{"formula": "monoclinic Na2AgAuF4", "sg": "Pm", "xc": "PET-MAD-S 1.6 (machine-learned potential)", "shear modulus (Hill average) [GPa]": 12.71, "Young's modulus (Hill average) [GPa]": 35.81, "highest zone-centre vibration of the computed cell [cm⁻¹]": 380.9, "Poisson's ratio (Hill average)": 0.408, "longitudinal speed of sound in a polycrystal [km/s]": 3.578, "transverse speed of sound in a polycrystal [km/s]": 1.408}
{"formula": "NaScMnCl6", "sg": "P312", "xc": "DFT (PBEsol)", "shear modulus (Hill average) [GPa]": 9.98, "Young's modulus (Hill average) [GPa]": 25.97, "elastic constant C11 [GPa]": 47.52, "elastic constant C12 [GPa]": 21.55, "elastic constant C13 [GPa]": 12.72, "elastic constant C33 [GPa]": 23.29}
{"formula": "cubic TiTaNb2", "sg": "F-43m", "xc": "PET-OMat-S (machine-learned potential)", "shear modulus (Hill average) [GPa]": 18.61, "Young's modulus (Hill average) [GPa]": 53.57, "elastic constant C11 [GPa]": 181.0, "elastic constant C12 [GPa]": 130.6, "elastic constant C44 [GPa]": 15.16, "Poisson's ratio (Hill average)": 0.439}
{"formula": "Zn5Hg3S8", "sg": "P3m1", "xc": "Stillinger-Weber (force field)", "shear modulus (Hill average) [GPa]": 27.45, "Young's modulus (Hill average) [GPa]": 74.45, "elastic constant C11 [GPa]": 129.6, "elastic constant C12 [GPa]": 67.12, "elastic constant C13 [GPa]": 63.55, "elastic constant C33 [GPa]": 127.0}
{"formula": "tetragonal Zr2Sn", "sg": "I4/mcm", "xc": "PET-MAD-S 1.6 (machine-learned potential)", "shear modulus (Hill average) [GPa]": 60.46, "Young's modulus (Hill average) [GPa]": 151.0, "elastic constant C11 [GPa]": 170.9, "elastic constant C12 [GPa]": 65.10, "elastic constant C13 [GPa]": 56.58, "elastic constant C33 [GPa]": 205.7}
{"formula": "tetragonal Ba3Tl2O5Se", "sg": "P4/mmm", "xc": "DFT (PBEsol)", "shear modulus (Hill average) [GPa]": 21.35, "Young's modulus (Hill average) [GPa]": 57.59, "elastic constant C11 [GPa]": 118.5, "elastic constant C12 [GPa]": 82.89, "elastic constant C13 [GPa]": 39.43, "elastic constant C33 [GPa]": 65.33}
{"formula": "trigonal MgCdZn4Te6", "sg": "P3m1", "xc": "SevenNet-0 (machine-learned potential)", "shear modulus (Hill average) [GPa]": 13.78, "Young's modulus (Hill average) [GPa]": 37.10, "elastic constant C11 [GPa]": 62.10, "elastic constant C12 [GPa]": 31.00, "elastic constant C13 [GPa]": 27.50, "elastic constant C33 [GPa]": 66.26}
{"formula": "Sc2Mn2Al", "sg": "Immm", "xc": "MACE-MPA-0 (machine-learned potential)", "shear modulus (Hill average) [GPa]": 34.87, "Young's modulus (Hill average) [GPa]": 92.21, "Poisson's ratio (Hill average)": 0.322, "longitudinal speed of sound in a polycrystal [km/s]": 5.446, "transverse speed of sound in a polycrystal [km/s]": 2.789, "elastic Debye temperature [K]": 363.2}